formula	space group	system	method	theoretical band gap [eV]	experiment
SiHfO4 (100)	P4/nbm	thickness t = 7.5 Å	revPBE	4.08	bulk SiHfO4 (amorphous): band gap 6.0 eV